DFT results

Q: What does PET-OMat-S (machine-learned potential) give for CrMoAl8 (space group C2/m, No. 12)?
A: The lowest optical phonon at the zone centre (negative if imaginary) is 98.51 cm⁻¹.

Task: estimate the PBE+D3(BJ) result for Nb2W2S7Se (space group Pm, No. 6) (ε_[100] = -3.6%, uniaxial).
Answer: calculated band gap 0.00 eV

Q: What does PBEsol give for YScIn2N4 (space group R-3m, No. 166) (ε_[11-20] = -4.5%, uniaxial)?
A: The static dielectric constant is 48.7.

Task: estimate the HSE06+D3(BJ) result for an ultrathin sheet of LiCuBr2.
Answer: ionization energy 6.77 eV